Hg1 I6 Tl2 U1 [P1, #1]
functional: r2SCAN+U
me* at 17° from [1−11]: 49 m₀

La3Rh4Zn7 [C2/m]
functional: r2SCAN
interband imaginary permittivity ε″ at 3 eV: 13
interband imaginary permittivity ε″ at 5 eV: 6.8